Crystal & Symmetry & System & experiment & Functional & Remark & Result \\
\hline
ordered Ge$_{2.5}$Si$_{0.5}$N$_{4}$ & R-3m & point defect B$_{Ge}$ (4-fold site), 1/10 substitution & - & PBEsol & - & cell parameter a 5.691 angstrom; c-axis lattice parameter 13.97 angstrom; ⟨d$_{NN}$⟩ (dopant site, 4-fold coordination) 1.723 angstrom; atomic volume change ΔΩ/Ω$_{0}$ -3.403 % \\
ThTe$_{2}$I$_{2}$ & C2/m & two-dimensional crystal, 3 monolayers & - & PBEsol & - & calculated energy band gap 0.94 eV \\
In2Ga4PSb5 & Pm & - & - & PBE & - & cell parameter a 7.652 angstrom; b-axis lattice constant 4.406 angstrom; c-axis lattice parameter 10.84 angstrom \\
PbGe$_{11}$ & P3m1 & - & - & PBEsol & doubtful & electronic density of states near the Fermi level (within about 0.4 eV) 0.123 states/eV per atom \\
ordered Cs$_{1.5}$K$_{0.5}$PtC$_{2}$ & P3m1 & - & - & PBE & - & E$_{f}$ -0.12 eV per atom \\
4H-Ag & P63/mmc & (0001) surface, 4.7 Å film & Ag (Fm-3m): work function = 4.7 eV (mean of literature values) & LDA & doubtful: the k-mesh, or the interpolation on it, may be too coarse & work function φ 4.81 eV \\
dipotassium peroxide & P-62m & - & K2O2 (Cmce): formation enthalpy = -494.1 kJ/mol, or -1.28 eV/atom (298.15 K) & LDA & - & E$_{f}$ -1.46 eV per atom \\
Cu & Fm-3m & (110) surface, 5.0 Å film & work function = 4.5 eV (single crystal, (110) face, angle-resolved photoemission) & PBE & - & work function φ 4.47 eV \\
elemental iron & Fm-3m & - & - & PBE & doubtful & electronic density of states near the Fermi level (within about 0.4 eV) 1.631 states/eV per atom \\
ordered W$_{0.5}$Mo$_{0.5}$Ge$_{0.5}$Si$_{1.5}$(110) surface & P4mm & 9.1 Å thick layer & - & PET-OMat-S (machine-learned potential) & - & surface energy σ 1.82 J/m^2 \\
SnPb$_{3}$Se$_{4}$ & Pm-3m & - & - & LDA & - & E$_{f}$ -0.50 eV per atom \\
YAgMg & P31m & neutral Mg-on-Ag antisite, 27-atom cell, from the pure elements & - & r2SCAN & - & energy of formation 0.19 eV \\
ordered Cs$_{0.25}$Rb$_{0.75}$GaS$_{2}$ & C2 & - & - & PBE+D3 & - & m$_{h}$* (harmonic average over directions) 1.727 m_e; CsGaS$_{2}$–RbGaS$_{2}$ mixing energy (C2/c endmembers as reference) 2.178 meV per atom \\
NiSi & Pmmn & (001) surface, 18.7 Å film & - & PBEsol & - & average nearest-neighbor distance 2.331 angstrom; slab thickness between the outermost nuclei 17.22 angstrom; minimum interatomic distance 2.325 angstrom \\
Mg$_{2}$AsCl(11-20) surface & R3m & 8.7 Å thick layer & - & PET-MAD-S 1.6 (machine-learned potential) & - & surface energy σ 0.35 J/m^2 \\
InScZnO$_{4}$ & R3m & - & - & PBEsol & - & lowest zone-center optical phonon frequency (negative if imaginary) 79.98 cm⁻¹ \\
In2PAs & R3m & (11-20) surface, 10.7 Å film & - & r2SCAN & doubtful: it includes the strain energy of another functional's geometry & surface energy σ 0.63 J/m^2 \\
ordered In$_{0.5}$Al$_{0.5}$N(110) surface & I-42d & 10.0 Å thick layer & - & LDA & - & E$_{vac}$ − E$_{CBM}$ 4.64 eV \\
ordered MgI$_{1.75}$Br$_{0.25}$ & P3m1 & - & - & PBE+D3(BJ) & - & direction-averaged optical dielectric constant 4.236; direction-averaged n(0) 2.058; Δn (n$_{e}$ − n$_{o}$) -0.114 \\
Si$_{3}$C & P-4m2 & neutral point defect C$_{Si}$ (next to 2 C), (001) biaxial strain ε = +1.2%, 32-atom cell, C-rich limit & - & WC & doubtful: it includes the strain energy of another functional's geometry & energy of formation 2.69 eV \\
Ga$_{5}$AlP$_{3}$Sb$_{3}$ & P3m1 & point defect Ge$_{Ga}$ (site 3 of 5), 5% Ge-doped & - & PBEsol & doubtful: the moment doesn't fit the electron count, so bands are partly filled on this k-mesh & net spin magnetisation per cell 0.548 Bohr magnetons; maximum site-projected spin moment 0.086 Bohr magnetons \\
ordered In$_{0.5}$Ga$_{0.5}$P$_{0.5}$Sb$_{0.5}$(11-20) surface & P3m1 & 4.2 Å thick layer & - & PBE & - & E$_{vac}$ − E$_{CBM}$ 3.67 eV \\
PtNiSi & I-4m2 & - & - & PBE & - & cell parameter a 3.923 angstrom; c-axis lattice parameter 5.541 angstrom \\
InGaNAs & P3m1 & - & - & PBEsol & - & electronic density of states near the Fermi level (within about 0.2 eV) 0.303 states/eV per atom \\
NaLaNi$_{2}$O$_{4}$(010) surface & Amm2 & 9.1 Å thick layer & - & PBE & - & average nearest-neighbor distance 1.965 angstrom; slab thickness between the outermost nuclei 7.600 angstrom; minimum interatomic distance 1.835 angstrom \\
ordered Ge$_{0.5}$Si$_{0.5}$O$_{2}$(010) surface & P2$_{1}$/c & 8.6 Å thick layer & - & vdW-DF-cx & doubtful: it includes the strain energy of another functional's geometry & surface energy σ 1.37 J/m^2 \\
GeSb$_{2}$SeTe$_{3}$ & - & two-dimensional crystal & - & LDA & doubtful & ionisation energy 4.63 eV \\
MnPbI4 & R-3m, rhombohedral & - & - & HSEsol & - & calculated widest DOS gap near the Fermi level E$_{F}$ 2.896 eV; calculated energy separation between the highest filled and lowest empty states 2.896 eV; maximum site-projected spin moment 4.637 Bohr magnetons \\
spinel MgRh2O4 & Fd-3m & neutral O vacancy, 28-atom cell & - & r2SCAN & - & average outward displacement of the defect's nearest neighbors -0.083 angstrom; largest atomic shift in the host crystal 0.103 angstrom \\
ordered Hf$_{0.5}$Zr$_{0.5}$S$_{1.25}$Se$_{0.75}$ & Cm & - & - & PET-OMAD-S+D3(BJ) (machine-learned potential) & - & E$_{f}$ -1.56 eV per atom \\
TaWMo$_{3}$P$_{5}$ & P3m1 & neutral point defect V$_{Mo}$ (site 1 of 3), calculated in a cell of 30 atoms & - & PBEsol & - & electronic density of states near the Fermi level (within about 0.4 eV) 0.366 states/eV per atom \\
diaspore (HAlO2) & Pnma & (010) surface, 4.3 Å film & - & PBEsol & - & ionisation energy 8.47 eV \\